Computed values

Q: What does r2SCAN+rVV10 give for RaPdI6 in R-3, rhombohedral?
A: The calculated band gap is 0.38 eV.

Task: estimate the HSE06 result for NaCuS in Pnma, orthorhombic.
Answer: calculated band gap 2.57 eV

Task: estimate the HSE06 result for KNa2BN2 in I4/mmm, tetragonal.
Answer: calculated band gap 3.09 eV

Task: estimate the HSE06 result for AuGaTe2 in I-42d, tetragonal.
Answer: calculated band gap 0.20 eV